DFT results

| Crystal | System | Method | Remark | Harmonic frequency calculated in the 64-atom host supercell with one k-point [1/cm] |
|---|---|---|---|---|
| elemental silicon-I | (Zn_Si–Hᵢ) defect complex, charge 0, C1 but nearly Cs symmetry, local vibrational mode: the highest of 2, mainly a stretch of Si-H | HSE06 at r2SCAN's lattice | rough, as the stretch pulls hard on its neighbours | 2241 |